Calculated properties

Crystal & Symmetry & Case & Method & Remark & Result \\
\hline
surface reaction NH2* + O* → NH* + OH* on the Ru/Si-terminated (110) surface of CsCl-type RuSi & - & - & harmonic transition-state theory on RPBE//rev-vdW-DF2 & a lower minimum lies just before the saddle & common logarithm of the rate constant of the forward reaction in s⁻¹ per site, at 200 °C and unit coverages 6.4; common logarithm of the rate constant of the forward reaction in s⁻¹ per site, at 300 °C and unit coverages 7.5; common logarithm of the rate constant of the forward reaction in s⁻¹ per site, at 400 °C and unit coverages 8.3 \\
layered hexagonal AlN doped with 8.33 cat% B, held flat & - & pinned to the wurtzite polymorph's (0001) surface mesh, biaxial in-plane strain of -2%, cation disorder from a single Al44B4N48 SQS & LDA & not checked against measurements & film energy relative to the wurtzite-type film 521.4 meV per formula unit \\
single aluminum atom substituted into the niobium lattice 4.6 Å beneath the (110) face & - & - & RPBE on rescaled rev-vdW-DF2 geometries & the same calculation in rev-vdW-DF2 missed its lab check on pure metals & formation energy of substitutional Al on the Nb site (referenced to the elemental solids) -0.69 eV \\
gas-phase reaction Ir(iPr-amd)(CO)2 + H2 → IrH(CO)2 + HiPr-amd & - & iPr-amd: N,N'-diisopropylacetamidinato & CCSD(T)//PBE0-D3(BJ) & not checked against measurements & 298 K reaction enthalpy 194.0 kJ mol⁻¹ \\
the reaction CHCHCHCHC* → CCHCHCHC* + H* on Ni/Si-terminated NiSi(010) (axes b < a < c) & - & - & harmonic transition-state theory on rev-vdW-DF2 & this method missed its lab check on barriers; the surface itself rearranges & log10 of the forward rate coefficient in s⁻¹ at 200 °C 0.9; log10 of the forward rate coefficient in s⁻¹ at 300 °C 3.2; log10 of the forward rate coefficient in s⁻¹ at 400 °C 4.8; log10 of the backward rate constant in site⁻¹ s⁻¹ at 300 °C and unit coverages 9.2 \\
F-adsorbed Al(111) (θ = 10.9 F/nm², initially adsorbate-free surface) & - & cell area 0.83 nm² & r2SCAN+rVV10 & a rebuilt layer, which a real surface needn't reach & broken back-bond count per simulation cell 17 \\
Si(111):H with one H per top Si & - & etch step (*Si)3SiH + HF(g) + HF(g) → (*Si)3SiF + HF(g) + H2(g) (HF replacing H, with a second HF as the proton's relay), cell area 1.15 nm² & ωB97M-V//r2SCAN+rVV10 with a CCSD(T) cluster correction & not checked against measurements & joint adsorption energy of both molecules prior to reaction, with negative values for bound states -0.42 eV; reaction energy at infinite separation of both reactants and products -0.91 eV; ΔE from separated reactants to adsorbed products, prior to desorption -1.22 eV; desorption energy of the two gaseous products together 0.30 eV \\
the gas-phase reaction WF6 + SiH(OSiH3)3 → WHF5 + SiF(OSiH3)3 & - & second reactant: a molecular model of a hydride; surface modeled: silica & transition-state theory with Eckart tunneling on r2SCAN-D4//ωB97X-D3(BJ) & not checked against measurements & log10 of the high-pressure-limit rate constant (cm³ molecule⁻¹ s⁻¹) at 100 °C -27.3; log10 of the high-pressure-limit rate constant (cm³ molecule⁻¹ s⁻¹) at 200 °C -24.7; log10 of the high-pressure-limit rate constant (cm³ molecule⁻¹ s⁻¹) at 300 °C -23.0; log10 of the high-pressure-limit rate constant (cm³ molecule⁻¹ s⁻¹) at 400 °C -21.8 \\
tBuOH adsorbed on TiN(111), with a full layer of NH in the places of the next N & - & non-dissociative adsorption, θ = 1.08 nm⁻² & r2SCAN+rVV10 & not checked against measurements; an idealized termination & electronic adsorption energy ΔE_ads, exothermic negative -0.57 eV \\
SrPb intermetallic & Cmcm, No. 63 & after r2SCAN structural relaxation, unit cell with c < a < b & r2SCAN+SOC + Boltzmann transport with a constant mean free path & not checked against measurements & orbital MR (B ⊥ I, Bλ = 100 T nm, three-axis average) 1.2 %; orbital MR (B ⊥ I, Bλ = 1000 T nm, three-axis average) 41 %; orbital Δρ/ρ (B ∥ I, three-axis average, Bℓ = 100 T nm) 0.33 %; orbital Δρ/ρ (B ∥ I, three-axis average, Bℓ = 1000 T nm) 6.9 % \\
gas-phase reaction NH3 + Si(OCH3)(OSiH3)3 → CH3OH + Si(NH2)(OSiH3)3 & - & second reactant: a molecular model of a methoxy group; surface modeled: silica & PW6B95-D3(BJ)//ωB97X-D3(BJ) & not checked against measurements & ΔH_r(T = 298 K) 48.1 kJ mol⁻¹ \\
post-reaction complex of the ligand exchange RhCl3 + Al(CH3)3 → Rh(CH3)Cl2 + Al(CH3)2Cl in the gas phase & - & singlet state & ωB97X-D3(BJ) & - & net charge of the first reactant fragment from Hirshfeld population analysis -0.22 e \\
H3PO4-induced splitting of the Si–N bond in a water-solvated silicon nitride cluster (Si(NH2)F2-N(SiH3)2) & - & 1 M etchant, 3 more waters treated explicitly, associative channel & r2SCAN-D4/SMD//B3LYP-D4 & this method missed its lab check & fourth transition-state free energy with respect to infinitely separated reactants (hydrogen transfer, 25 °C) -28.4 kJ mol⁻¹; Gibbs free energy of the fourth intermediate (adduct) relative to the separated reactants at 25 °C -32.3 kJ mol⁻¹; free energy ΔG at 25 °C of transition state 5 (transfer of hydrogen) relative to the free reactants -27.7 kJ mol⁻¹; Gibbs energy change from the separated reactants to the fifth intermediate (adduct) at 25 °C -38.2 kJ mol⁻¹; Gibbs free energy of TS6 (Si-N bond cleavage) relative to the separated reactants at 25 °C -22.8 kJ mol⁻¹; Gibbs energy ΔG of the post-reactive complex relative to the reactants at infinite separation (25 °C) -56.4 kJ mol⁻¹ \\
wurtzite-type Al0.75Sc0.25N with gallium substituted on 16.7% of the cation sites & - & (0001) film, 0% biaxial strain, one Al28Sc12Ga8N48 SQS, lowest-barrier unconstrained switching path found, 48 f.u. & r2SCAN+rVV10 & - & volume per cation site at the transition state 23.12 Å³; c/a ratio at the transition state 1.588; theoretical bandgap energy (at the transition state) 3.4 eV \\
BP & F-43m, No. 216 & γ-line for a rigid shift of 1/2[1-10] on the (110) plane & LDA on r2SCAN geometries & not checked against measurements & unstable stacking fault energy γ_usf with relaxation only normal to the slip plane 4831 mJ/m² \\
β-ZrF4(100) with one added ZrF4 unit & - & reaction Zr* + 4 F* + pyridine(g) → ZrF4(py)(g) (py = pyridine) at the added Zr atom (originally bonded to 6 F), 1.54 nm² cell & rev-vdW-DF2//r2SCAN+rVV10 & not checked against measurements & ΔE_overall per atom removed 0.33 eV \\
layered hexagonal (held flat) Al0.75Sc0.25N with B on 8.33% of the cation sites & - & stress-free, one quasi-random Al32Sc12B4N48 cell & r2SCAN+rVV10 & not checked against measurements & lattice constant a 3.348 Å; unit-cell dimension along the c axis 4.344 Å \\
gas-phase formation of NbBr4I and AlBrI2 from NbBr5 and AlI3 via ligand exchange & - & - & collision-limit rate theory on PW6B95-D3(BJ)//ωB97X-D3(BJ) & not checked against measurements; no saddle was found, and the real rate may be far lower & upper bound on log10(k_∞/cm³ molecule⁻¹ s⁻¹) at 100 °C -9.8; upper bound on log10(k_∞/cm³ molecule⁻¹ s⁻¹) at 200 °C -9.8; upper bound on log10(k_∞/cm³ molecule⁻¹ s⁻¹) at 300 °C -9.8; upper bound on log10(k_∞/cm³ molecule⁻¹ s⁻¹) at 400 °C -9.7 \\
a-InGaZnO4 (low density, 5.24 g/cc) & - & Ga atom (bonded to 4 O at 1.81 to 1.89 Å) (the highest in coupling of 3 such), quenched sample no. 1, free of defects & HSE06 on r2SCAN geometries & such values missed their lab check; a learned potential made the glass; the sign means little, as η is near 1 & nuclear quadrupole coupling constant C_Q of ⁷¹Ga -20.3 MHz \\
clean monoclinic ZrO2(-111) surface & - & C atom (in C3H9Si; bonded to 3 H and Si; one of 3 alike) of reacted SiHMe3 (split into C3H9Si (on O) and H (on Zr)), surface coverage 0.75 nm⁻² & r2SCAN ΔSCF on r2SCAN+rVV10 geometries & not checked against measurements; other products may be lower & core-level C 1s binding-energy shift (relative to C bonded to 3 H and Si in gaseous SiHMe3) -0.69 eV; initial-state part of the C 1s shift (relative to C bonded to 3 H and Si in gaseous SiHMe3) 0.61 eV; final-state (screening) part of the C 1s shift (relative to C bonded to 3 H and Si in gaseous SiHMe3) -1.30 eV \\
Ta(CH3)3Cl2 + SiH2Cl2 → Ta(CH3)2Cl3 + SiH2ClCH3 TS (ligand exchange, gas phase) & - & on the S = 0 spin surface & ωB97X-D3(BJ) & - & r_Si–C (forming bond) 2.45 Å; Mayer bond order between the bond-forming Si and C atoms 0.36 \\
(0001)-oriented α-Al2O3 with a hydroxylated surface (15.3 bridging OH sites/nm²) & - & band of the O-H stretch of hydrogen-bonded OH bonded to two Al (the highest in wavenumber of 4 such; one mode per cell) at the reacting site before the step O-H* + O-MoF5* → (O)2MoF4* + HF (earlier: MoF6 binds at O-H and loses F as HF), simulation cell of 1.4 nm² & PBEsol & not checked against measurements & integrated IR absorption intensity per cell, polarised along the surface normal 85 km/mol \\
B3-type Al0.75Sc0.25N:Ti with cation-site occupancies of 18.8% Ti and 6.25% compensating vacancies & - & 0 GPa, Al24Sc12Ti9N48 quasirandom supercell, single configuration & r2SCAN+rVV10 & - & average Bader charge per Al atom 2.48 e; average Bader charge per Sc atom 1.89 e; average Bader charge per Ti atom 2.01 e; average Bader charge per N atom -2.09 e \\
dissociation step MoO2(NH)(ad) → MoO2(ad) + NH(ad) on β-Mo2N(001) with mixed Mo/N termination & - & - & r2SCAN+rVV10//rev-vdW-DF2 & the same calculation in rev-vdW-DF2 missed its lab check & activation energy from the adsorbed reactant 1.02 eV \\
aqueous conversion of [Ce(H2PO4)(H2O)8]³⁺ (tricapped trigonal prismatic, singlet, ligand bound by 1 phosphoryl O, protonated at phosphoryl O ×2) to [Ce(H3PO4)(OH)(H2O)6]³⁺ (square antiprismatic, singlet, ligand bound by 1 phosphoryl O, protonated at phosphoryl O ×3) & - & balanced by liquid water; ligand, in any protonation state: phosphate & r2SCAN-D4/SMD//B3LYP-D4 with no outer waters & not checked against measurements & ΔG°(25 °C) 3.1 kJ mol⁻¹ \\
dissociative electron ionisation of an isolated La(SH)2 molecule into La(SH)⁺, neutral SH and 2 outgoing electrons & - & - & B2GP-PLYP-D3(BJ)//ωB97X-D3(BJ) & not checked against measurements & thermochemical threshold at 0 K 9.52 eV \\
Ge & - & interstitial carbon atom (C_{i}), defect charge 0, Cs point symmetry, lattice constants taken from experiment & r²SCAN & the ground state's spin is unsure & shortest C–Ge bond length at the defect (64-site supercell, single k-point) 1.838 Å; net spin magnetic moment 0 Bohr magnetons \\
indium gallium oxide (amorphous, 3 In per 1 Ga) & - & metal with the most spin at an O vacancy (charge +1) & LAK on r2SCAN geometries & not checked against measurements; a learned potential made the glass; the isotropic part lacks core polarization; such forms are almost never the stable ones; some sites may ionize in a larger cell & isotropic ⁶⁹Ga hyperfine coupling (mean over 9 sites where that is Ga) 1654 MHz; isotropic ⁶⁹Ga hyperfine coupling (lowest of 9 sites where that is Ga) 1025 MHz; isotropic ⁶⁹Ga hyperfine coupling (highest of 9 sites where that is Ga) 2392 MHz; scatter (1σ) of the isotropic ⁶⁹Ga hyperfine coupling (over 9 sites where that is Ga) 472 MHz \\
tetragonal (P42/nmc) ZrO2 with Ca on 9.38% of the cation sites and compensating vacancies on 4.69% of the O sites & - & stress-free, one quasi-random Zr29Ca3O61 cell & r2SCAN+rVV10 & - & average Bader charge per Ca atom 1.59 e; average Bader charge per Zr atom 2.69 e; average Bader charge per O atom -1.36 e \\
reactant complex of the gas-phase oxidative addition MoCp(CO)(NO) + HI → MoHCpI(CO)(NO) & - & singlet state & ωB97X-D3(BJ) & - & net charge of the first reactant fragment from Hirshfeld population analysis -0.19 e \\
amorphous indium gallium zinc oxide with an atomic ratio of In:Ga:Zn = 3:1:1 & - & O atom (bonded to 1 In, 1 Ga and 1 Zn; 3.15 Å from the defect) at an O vacancy holding two H (charge +2; as one H on metal and a hydroxyl; the missing O was bonded to 2 In and 2 Zn; nearest metals In at 2.0 Å, Zn at 2.2 Å, In at 2.4 Å, Zn at 2.7 Å and Zn at 3.1 Å) & r²SCAN & not checked against measurements; a learned potential made the glass; without the cell's charged background, about 0.2 eV higher per unit of positive charge; with the core hole its sign may differ & initial-state ΔBE(O 1s) vs. the O mean in the defect-free film 0.46 eV; initial-state ΔBE(O 1s) vs. the same atom without the defect 0.22 eV \\
bond scission in SiCl2I* yielding SiClI* + Cl* on Si-terminated TiSi(210) (axes chosen so that b < c < a) & - & - & rev-vdW-DF2 & this method missed its lab check & activation energy from the adsorbed reactant 0.15 eV \\